Calculated properties

crystal; symmetry; system; method; substitutional energy [eV]
IrRh2Co4; C2/m; Ag substituting for Rh, 1 in 10; PBEsol; 1.19